Simulation summary

Crystal  Case  Functional  Remark  Result
(101)-oriented α-cristobalite SiO<sub>2</sub> capped with 4.9 NH<sub>2</sub> per nm² of surface  reaction N-H* + Ru(tmm)(CO)3 → N-Ru(CO)3(tmm·H)* (Ru(tmm)(CO)3 = tricarbonyl(trimethylenemethane)ruthenium), cell footprint 1.63 nm², gas pressure set to 10 Pa  transition-state theory on ωB97M-V//r2SCAN+rVV10  r2SCAN+rVV10 missed its lab check on sticking probabilities; a lower path may exist; the slab has a lower form; the surface is metastable, as it has a lower form; with estimated vibrations  Arrhenius activation energy of the reaction from the adsorbed state (250 °C) 1.30 eV; log10 of the rate constant of the reaction from the adsorbed state in s⁻¹ (250 °C) -0.2; log10 of the reverse rate constant in s⁻¹ (250 °C) 2.6; log10 of the forward rate per site in s⁻¹, ignoring the reverse reaction (250 °C) -8.3
hydroxylated monoclinic HfO<sub>2</sub>(-111) surface with 2.3 terminal and 2.3 bridging OH groups per nm²  reaction O-H* + Ru(EtCp)2 → O-Ru(EtCp)* + EtCpH (Ru(EtCp)2 = bis(ethylcyclopentadienyl)ruthenium), cell footprint 1.31 nm², gas pressure set to 10 Pa  transition-state theory on rev-vdW-DF2//r2SCAN+rVV10  this method missed its lab check on sticking probabilities  Arrhenius activation energy of the reaction from the adsorbed state (250 °C) 1.84 eV; log10 of the rate constant of the reaction from the adsorbed state in s⁻¹ (250 °C) -5.0; log10 of the reverse rate constant in s⁻¹ (250 °C) 8.5; log10 of the reaction probability per collision (250 °C) -15.7
clean (100) surface of TiN  reaction [C6H6N]* + MoOCl4 → Cl* + [C6H6N]MoOCl3 at a full inhibitor layer of aniline (bound by aniline → C6H6N* + ½ H2; 4.5 per nm²), in-plane cell area 1.78 nm²  optB88-vdW//r2SCAN+rVV10  not checked against measurements; other bonds change too; the top may be a constrained point on the way into the layer  transition-state energy (relative to the separated reactants) -0.33 eV
(2×1) oxygen-covered W(110) surface (½ ML in threefold sites)  tetrakis(dimethylamido)hafnium adsorbed on a full inhibitor layer of (dimethylamino)trimethylsilane (bound by SiMe3(NMe2) → SiC3H9* + C2H6N*; 1.2 per nm²), cell footprint 1.70 nm², gas pressure set to 10 Pa  transition-state theory on optB88-vdW//r2SCAN+rVV10  not checked against measurements; with estimated vibrations  log10 of the equilibrium fractional coverage by the intact molecule, ignoring reactions (250 °C) -5.7
clean (0001) facet of Ru  tricarbonyl(trimethylenemethane)ruthenium adsorbed on a full inhibitor layer of FC6H4NH2 (bound by FC6H4NH2 → C6H5NF* + ½ H2; 2.5 per nm²), in-plane cell area 1.57 nm²  r2SCAN+rVV10  not checked against measurements  molecular adsorption energy (negative if bound) -0.71 eV
clean (111) facet of Cu  reaction HfCl4 → HfCl3* + Cl* at a full inhibitor layer of FC6H4NH2 (bound by FC6H4NH2 → C6H5NF* + ½ H2; 5.4 per nm²), less one molecule per cell,, cell footprint 1.48 nm², gas pressure set to 10 Pa  transition-state theory on r2SCAN+rVV10  not checked against measurements; the inhibitors move aside, over an unknown barrier; the product can fall back, so it assumes a further step that takes 1 s; the top may be a constrained point on the way into the layer; with estimated vibrations  log10 of the net rate per site in s⁻¹, ignoring competing reactions (150 °C) -15.2; log10 of the net rate per site in s⁻¹, ignoring competing reactions (250 °C) -14.6; log10 of the net rate per site in s⁻¹, ignoring competing reactions (350 °C) -14.2